DFT results

RbAsS2 in #9 by SevenNet-0 (machine-learned potential) => compression modulus 10 GPa